Task: estimate the PBE result for a (001) film of PbBi (about 13 Å thick).
Answer: DOS within ~0.2 eV of EF 0.571 states/eV per atom

Task: estimate the PBEsol result for a (101) slab of Th2Ag (space group I4/mcm, no. 140) (film 11.3 angstroms in thickness).
Answer: DOS within ~0.2 eV of EF 1.395 states/eV per atom

Q: What does LDA give for WC-type NbN (space group P-6m2)?
A: The DOS within ~0.2 eV of EF is 0.122 states/eV per atom.

Q: What does PBEsol give for tetragonal rutile VO2?
A: The DOS within ~0.2 eV of EF is 0.507 states/eV per atom, the spin polarisation near the Fermi level is 82.62 % and the highest spin magnetic moment among all atomic sites is 1.016 μ_B.

Q: What does r2SCAN give for the (100) surface of orthorhombic NiGe (space group Pnma) (5.4 Å film)?
A: The DOS within ~0.2 eV of EF is 0.582 states/eV per atom.

Q: What does LDA give for the (110) surface of OsCoSb4 (space group P2/m) (5.6 Å film)?
A: The DOS within ~0.2 eV of EF is 0.367 states/eV per atom.

Q: What does r2SCAN give for SnGe (space group F-43m, no. 216) (remark: doubtful)?
A: The DOS within ~0.2 eV of EF is 0.012 states/eV per atom.

Q: What does PBEsol give for hexagonal antiperovskite NaBa3N?
A: The DOS within ~0.2 eV of EF is 0.776 states/eV per atom.